DFT results

Compound; Symmetry; System; Method; Remark; Result
boron disulfide; P21/c, monoclinic; Ge-for-B substitution (site 2 of 2), 1 out of 8; r2SCAN+D3(BJ); -; "total spin moment ms of the cell 1 μB; maximum local spin moment 0.099 μB"
Nb6FeSn2; P31m, trigonal; Pb-for-Sn substitution, 1 out of 6; HSE06; -; N(E) within ~0.4 eV of EF 0.526 states/eV per atom
Al3N2As; P3m1, trigonal; neutral N monovacancy (site 1 of 4), 48-atom cell, chemical potentials of the pure elements; PBEsol; -; formation enthalpy 3.00 eV
YPd2Sn; Fm-3m, cubic; -; HISS; -; "N(E) within ~0.2 eV of EF 0.377 states/eV per atom; ⟨vF⟩ 6.729 10⁵ m/s"
Li6AsSb; P-6m2; (11-20) surface, 11.2 Å film; PBEsol; -; "mean NN distance 2.573 Å; vertical distance between the film's topmost and bottommost nuclei 9.405 Å; closest atom–atom distance 2.464 Å"
Cd8SSe2Te5; Pmm2, orthorhombic; -; r2SCAN; -; "lattice constant a 4.511 Å; unit-cell edge length b 18.06 Å; c-axis length 6.335 Å"
orthorhombic calcium titanium oxide; -; (001)-oriented surface, thickness t = 5.3 Å; HSEsol; -; electron affinity 2.55 eV
BiSeO3Cl; P212121, orthorhombic; neutral O monovacancy (site 3 of 3), 24-atom simulation cell; PBEsol; -; "theoretical widest gap in the density of states around EF 2.063 eV; theoretical HOMO-LUMO energy gap ΔEHL 2.063 eV"
Ga4NP3; R3m, rhombohedral; Se-for-P substitution (site 2 of 3), 1 out of 12; r2SCAN; -; "lattice constant a 3.731 Å; c-axis length 36.49 Å; average nearest-neighbor distance at the 4-coordinate dopant site 2.485 Å; atomic volume change ΔΩ/Ω0 1.875 %"
Cr23C6; Fm-3m; Be substituting for Cr (12-fold site), 1 in 23; r2SCAN; -; N(E) within ~0.4 eV of EF 0.762 states/eV per atom
Sb2Se2Te; R-3m; Ni substituting for Sb, 1 in 26; r2SCAN+rVV10; -; "lattice constant a 4.098 Å; c-axis length 29.52 Å; average nearest-neighbor distance at the 6-coordinate dopant site 2.696 Å; atomic volume change ΔΩ/Ω0 -1.371 %"
Bi3SbTe6; P21/m; Zr substituting for Bi (site 2 of 3), 1 in 12; PBEsol; -; substitution energy -1.34 eV
Sn2GeS2Se4; C2/m, monoclinic; 2D form, number of layers: 2; rVV10; -; theoretical energy band gap 0.32 eV
GeBi2Te4; R-3m; Hg substituting for Bi, 1 in 8; LDA; doubtful: it includes the strain energy of another functional's geometry; substitution energy 0.83 eV
TiVO3; R32, rhombohedral; neutral vanadium monovacancy, 40-atom cell, chemical potentials of the pure elements; r2SCAN; not the ground state; formation enthalpy 1.87 eV
TaWS4; Pmma; -; HSE06+D3(BJ); -; bulk modulus K 74 GPa
NaInGe; F-43m; Hg substituting for Na, 1 in 8; HSE06; doubtful: it includes the strain energy of another functional's geometry; substitution energy 1.30 eV
TaCuZn2; P4/mmm, tetragonal; (110)-oriented surface, thickness t = 3.9 Å; MS1; -; theoretical energy band gap 0.00 eV
TaWC2; -; (11-20) film, about 7 Å thick; r2SCAN; -; vacuum work function 4.44 eV
InAlPSb; R3m, rhombohedral; (11-20)-oriented surface, thickness t = 8.4 Å; r2SCAN+rVV10; -; γ_surf 0.47 J m-2
Ba2HfO4; I4/mmm, tetragonal; (001)-oriented surface, thickness t = 6.7 Å; PBEsol; -; γ_surf 0.57 J m-2
Mg2Au3Bi; P4/mmm, tetragonal; (110)-oriented surface, thickness t = 7.1 Å; HSE06; -; theoretical energy band gap 0.00 eV
Ti2BrI5; Amm2, orthorhombic; Se-for-I substitution (site 2 of 3), 1 out of 20; rVV10; -; substitution energy 0.27 eV
YPd5Te; P4/mmm; neutral Y vacancy, 28-atom cell; r2SCAN; -; "average displacement of first-nearest-neighbor atoms away from the defect site -0.072 Å; max. displacement of host atoms 0.090 Å"
Zr4N; Cmce, orthorhombic; -; PET-OMat-S (machine-learned potential); -; ΔEf -0.78 eV/atom
Nb5Ru; P4/mmm, tetragonal; (110)-oriented surface, thickness t = 9.1 Å; PBEsol; -; vacuum work function 4.47 eV
InAt3; C2/m, monoclinic; 2D form, number of layers: 2; rVV10; doubtful; orientationally averaged effective hole mass (harmonic average) 0.524 m_e
InGa5N5Sb; P3m1, trigonal; C-for-N substitution (site 3 of 5), 1 out of 15; r2SCAN; -; "lattice constant a 3.252 Å; c-axis length 19.51 Å; average nearest-neighbor distance at the 4-coordinate dopant site 1.975 Å; atomic volume change ΔΩ/Ω0 -0.090 %"
Rh3Ga; Pmmn; -; SOGGA; -; N(E) within ~0.2 eV of EF 0.938 states/eV per atom
ScZrFeGe2; C2/m, monoclinic; -; HSE06; -; volume 16.7 Å^3/atom
cobalt arsenic sulfide; Pmn21, orthorhombic; (010)-oriented surface, thickness t = 4.5 Å; PBEsol; -; N(E) within ~0.2 eV of EF 0.552 states/eV per atom
CuPdAu7; P312, trigonal; -; LDA; doubtful: it includes the strain energy of another functional's geometry; ΔH_mix relative to Pd2Au7 (P-31m) and Cu2Au7 (P-31m) -4.388 meV atom⁻¹